Simulation summary

PtZrO4 (I41md) / PBEsol / lowest zone-center optical phonon frequency (negative if imaginary) 90.57 1/cm
Sr2CaO2I2 (C2/m) / MACE-MPA-0 (machine-learned potential) / lowest zone-center optical phonon frequency (negative if imaginary) 53.27 1/cm
Pb2RuBiO6 (Fm-3m) / MACE-MPA-0 (machine-learned potential) / lowest zone-center optical phonon frequency (negative if imaginary) -215.8 1/cm
SnNiCu2 (P4/mmm) / MACE-MPA-0 (machine-learned potential) / lowest zone-center optical phonon frequency (negative if imaginary) 100.3 1/cm
ordered In0.5Al0.5P0.25Sb0.75 (P-4m2) / PBEsol / lowest zone-center optical phonon frequency (negative if imaginary) 42.03 1/cm
AgAuY (I4mm) / MACE-MPA-0 (machine-learned potential) / lowest zone-center optical phonon frequency (negative if imaginary) 82.06 1/cm
C16H6N4O4 (P21), at 6 GPa / HSE06+D3(BJ) (remark: doubtful: the cell isn't fully relaxed) / lowest zone-center optical phonon frequency (negative if imaginary) 46.34 1/cm
ordered Sn1.5Si1.5N4 (C2) / PET-OMat-S+D3(BJ) (machine-learned potential) / lowest zone-center optical phonon frequency (negative if imaginary) 90.80 1/cm
Sb4GaAs5 (I-4) / PET-OMat-S (machine-learned potential) / lowest zone-center optical phonon frequency (negative if imaginary) 15.47 1/cm
COSe (R3m), +3% biaxial strain parallel to (10-10) / LDA / lowest zone-center optical phonon frequency (negative if imaginary) 88.19 1/cm
Sr4CuAuSb2 (P4/mmm) / PBEsol / lowest zone-center optical phonon frequency (negative if imaginary) 40.06 1/cm
RhRb3H6 (Fm-3m) / PET-OMat-S (machine-learned potential) / lowest zone-center optical phonon frequency (negative if imaginary) 70.51 1/cm
AgAuSc2 (Pmma) / PET-OMAD-S (machine-learned potential) / lowest zone-center optical phonon frequency (negative if imaginary) 35.20 1/cm
TaMg2N3 (C2/c) / PBEsol / lowest zone-center optical phonon frequency (negative if imaginary) 119.7 1/cm / mean electronic dielectric constant ε∞ 6.202 / long-wavelength index of refraction (isotropic average) 2.490
ordered AlP0.25As0.75 (Amm2) / GFN1-xTB (tight binding) / lowest zone-center optical phonon frequency (negative if imaginary) 48.28 1/cm
SrAlBi2 (P4/mmm) / HSE06 / lowest zone-center optical phonon frequency (negative if imaginary) -95.72 1/cm